First-principles data

- amorphous Ta2O5 surface with OH at an areal density of 4.7 nm⁻², N atom (in C6H18N3Zr; bonded to 2 C and Zr; accepting an H bond from O; one of 3 alike) of the adsorbed product of the step O-H* + Zr(NMe2)4 → O-Zr(NMe2)3* + HNMe2, surface concentration Γ = 0.79 nm⁻²: HSE06 ΔSCF on r²SCAN+rVV10 geometries (remark: its lab check passed, but had no case like this; one small patch, and a learned potential made the glass; the surface is metastable, as it has a lower form; the product may have lower forms) N 1s BE (vs. E_vac of the adsorbate-free surface, one-point calibration to experiment) 402.62 eV
- the gas-phase protolysis IrF5I + HI → IrF4I2 + HF: ωB97M-V//ωB97X-D3(BJ) (remark: this method missed its lab check on activation energies; strong spin-orbit coupling is left out) transition-state enthalpy at 298 K relative to the separated reactants, quartet path, step 2 of 2 -87.7 kJ mol⁻¹
- orthorhombic dimolybdenum carbide (space group #60), Sn_{Mo}: r2SCAN meta-GGA (remark: not checked against measurements) dissolution energy of Sn with elemental bulk Sn and Mo as reference states 3.04 eV
- amorphous indium-gallium oxide (1:5 In:Ga), O atom (bonded to 3 Ga; 2.63 Å from the defect) at an O vacancy holding two H (charge 0; as two H on metals; the missing O was bonded to 3 Ga; nearest metals Ga at 1.9 Å, Ga at 1.9 Å, Ga at 2.1 Å, Ga at 3.1 Å and Ga at 3.6 Å): HSE06 on r²SCAN geometries (remark: such values missed their lab check; a learned potential made the glass; the sign means little, as η is near 1) C_Q(¹⁷O) 2.80 MHz